Computed values

The band of the skeletal bend at CH2 bonded to C and N (one mode per cell) at the reacting site after the step Hf(NEtMe)4 → Hf(NEtMe)3* + NEtMe* on bare buckled-dimer Si(100)-p(2×2) surface (1.2 nm² surface cell) was studied in r²SCAN+rVV10 (remark: the product may have lower forms), where its vibrational frequency in the harmonic approximation equals 309 cm⁻¹ and its harmonic frequency of the deuterated isotopologue (D replacing H) equals 273 cm⁻¹.
Within r²SCAN+rVV10, the band of the torsion of OH bonded to Si (the lower in wavenumber of 2 such; one mode per cell) at the reacting site after the step O-H* + HfCl4 → O-HfCl3* + HCl on amorphous SiO2 with 4.1 OH per nm² (1.5 nm² cell) (remark: such values missed their lab check in r2SCAN+rVV10; one small patch, and a learned potential made the glass; the product may have lower forms; less sure, as it couples to atoms that were held) is found to have a vibrational frequency in the harmonic approximation of 454 cm⁻¹ and a harmonic frequency of the deuterated isotopologue (D replacing H) of 341 cm⁻¹.
Within DFT-r2SCAN, the Si–N complex (Si_Zr–N_O) in baddeleyite (ZrO2) (charge +3, at a 3-fold site of O, C1 symmetry, local vibrational mode: the only one) (remark: its lab check passed, but had no case like this) is found to have a vibrational frequency in the harmonic approximation of 1011 cm⁻¹, a harmonic frequency ω with nitrogen-15 substituted for the defect's nitrogen-14 atom of 992 cm⁻¹, a wavenumber ν̃ in the harmonic approximation (Si-30 replacing Si-28 on the defect's Si site) of 1010 cm⁻¹ and a harmonic vibrational frequency with ¹⁸O substituted for ¹⁶O at an O site 1.41 Å from the defect N atom of 997 cm⁻¹.
A C-on-O substitution (C_O) in cubic In2O3 (charge +2, C1 symmetry, local vibrational mode: the highest of 3, mainly a stretch of O-C) was studied in HSE06 at r²SCAN's lattice (remark: its lab check passed, but had no case like this), where its vibrational frequency in the harmonic approximation equals 1498 cm⁻¹.
The band of the wag of NH2 bonded to Mo and Si (mixed with the twist of NH2 bonded to Mo and Si; one mode per cell) at the reacting site after the step Mo(CO)6 → Mo(CO)5* + CO on β-Si3N4(0001) with 6.0 NH2 and 6.0 NH per nm² (1.5 nm² cell) was studied in DFT-PBEsol (remark: such values missed their lab check in r2SCAN+rVV10; the product may have lower forms), where its vibrational frequency in the harmonic approximation equals 985 cm⁻¹.
The band of the O-H stretch of OH bonded to two Al (the higher in wavenumber of 2 such; 3 modes per cell) at the reacting site before the step O-H* + HfI4 → O-HfI3* + HI on hydroxylated alpha-Al2O3 (0001) carrying 15.3 × 10¹⁴ bridging OH/cm² (1.4 nm² surface cell) was studied in rev-vdW-DF2 (remark: such values missed their lab check in r2SCAN+rVV10), where its intensity-weighted average harmonic wavenumber equals 3732 cm⁻¹.
The H–In complex (H_i–In_Ga) in wurtzite GaN (charge +1, Cs symmetry, local vibrational mode: the 2nd highest of 6, a bend or wag of H across its bond to N) was studied in HSE06 at r²SCAN's lattice, where its vibrational frequency in the harmonic approximation equals 922 cm⁻¹.
Within DFT-r2SCAN, C on O's site next to F on O's site in monoclinic HfO2 [P21/c] (charge +2, at a 3-fold site of O, C1 symmetry, local vibrational mode: the only one, mainly a stretch of O-C) (remark: its lab check passed, but had no case like this) is found to have a vibrational frequency in the harmonic approximation of 904 cm⁻¹, a vibrational frequency in the harmonic approximation with the defect's C labelled as ¹³C rather than ¹²C of 880 cm⁻¹ and a harmonic vibrational frequency with ¹⁸O substituted for ¹⁶O at an O site 1.46 Å from the defect C atom of 892 cm⁻¹.
The N–H complex (N_i–H_i) in wurtzite AlN [P63mc] (charge -2, Cs symmetry, local vibrational mode: the highest of 4) was studied in RPBE at r²SCAN's lattice, where its harmonic mode frequency ω (72-site supercell, Brillouin zone sampled at one point) equals 1786 cm⁻¹.
Al on Si's site next to interstitial C in 4H-SiC [P63mc] (4H polytype, charge 0, Cs symmetry, local vibrational mode: the 2nd highest of 2, in a phonon gap) was studied in PBEsol at r²SCAN's lattice (remark: its lab check passed, but had no case like this), where its vibrational frequency in the harmonic approximation equals 703 cm⁻¹.